Computed values

Task: estimate the HSE06@PBE result for trigonal GaInS$_2$ (P3m1, trigonal) (using the InGaSe$_2$ cell parameters).
Answer: calculated E$_g$^dir 1.229 eV

Q: What does r²SCAN give for orthorhombic Si$_4$TiW (Amm2, orthorhombic) (uniaxial ε_[001] = -3.6%, ε$_⊥$ = 0)?
A: The mean NN distance is 2.536 Å, the smallest first-neighbour distance of titanium is 2.597 Å and the maximum first-shell Ti–neighbour separation r$_{max}$ is 2.642 Å.